DFT results

With r²SCAN, we obtain for the a-P2Si2O9–Si interface (remark: a learned potential made the glass; this method failed its lab check) an insulator density of 2.057 g/cm³ and an insulator's optical permittivity of 2.039.
Calculations on the a-Zn0.9Hf0.1O1.1–Ge interface with r²SCAN (remark: a learned potential made the glass; this method failed its lab check) yield an insulator density of 5.945 g/cm³ and an insulator's optical permittivity of 4.163.
With r²SCAN, we obtain for the a-Si0.7Ti0.3O2–GaN interface (remark: a learned potential made the glass) an insulator density of 2.359 g/cm³ and an insulator's optical permittivity of 2.533.
Calculations on the a-LaO1.29N0.14–AlGaAs2 interface with r²SCAN (remark: a learned potential made the glass; this method failed its lab check) yield an insulator density of 6.147 g/cm³ and an insulator's optical permittivity of 4.568.
Calculations on amorphous In0.7Ca0.3O1.35 on 4H-SiC with r²SCAN (remark: a learned potential made the glass) yield an insulator density of 5.489 g/cm³ and an insulator's optical permittivity of 4.006.
Calculations on the a-Zr0.7Al0.3O1.13N0.48–4H-SiC interface with r²SCAN (remark: a learned potential made the glass) yield an insulator density of 4.725 g/cm³ and an insulator's optical permittivity of 4.906.
Calculations on amorphous Hf0.6Si0.4O1.71N0.19 on 4H-SiC with r²SCAN (remark: a learned potential made the glass) yield an insulator density of 6.186 g/cm³ and an insulator's optical permittivity of 3.382.
Calculations on amorphous In0.7Ti0.3O1.65 on 4H-SiC with r²SCAN (remark: a learned potential made the glass) yield an insulator density of 5.661 g/cm³ and an insulator's optical permittivity of 4.396.
Calculations on the a-Ti0.6Ca0.4O1.6–4H-SiC interface with r²SCAN (remark: a learned potential made the glass) yield an insulator density of 3.216 g/cm³ and an insulator's optical permittivity of 3.808.
Calculations on amorphous Zr0.9Sr0.1O1.9 on 4H-SiC with r²SCAN (remark: a learned potential made the glass) yield an insulator density of 5.159 g/cm³ and an insulator's optical permittivity of 4.342.
With r²SCAN, we obtain for amorphous Al0.6P0.4O1.9 on InGaP2 (remark: a learned potential made the glass; this method failed its lab check) an insulator density of 2.284 g/cm³ and an insulator's optical permittivity of 2.168.
With r²SCAN, we obtain for amorphous Zr0.7Mg0.3O1.7 on InGaAs2 (remark: a learned potential made the glass; this method failed its lab check) an insulator density of 4.769 g/cm³ and an insulator's optical permittivity of 4.091.
With r²SCAN, we obtain for the a-Si0.8Ta0.2O1.53N0.38–GaSb interface (remark: a learned potential made the glass; this method failed its lab check) an insulator density of 3.555 g/cm³ and an insulator's optical permittivity of 2.798.
With r²SCAN, we obtain for amorphous Si0.9Mg0.1O1.9 on GaN (remark: a learned potential made the glass) an insulator density of 2.335 g/cm³ and an insulator's optical permittivity of 2.215.
Calculations on the a-Ti0.6Tb0.4O1.8–GaN interface with r²SCAN (remark: a learned potential made the glass) yield an insulator density of 5.376 g/cm³ and an insulator's optical permittivity of 4.337.
Calculations on the a-In0.8Hf0.2O1.6–GaN interface with r²SCAN (remark: a learned potential made the glass) yield an insulator density of 7.111 g/cm³ and an insulator's optical permittivity of 4.251.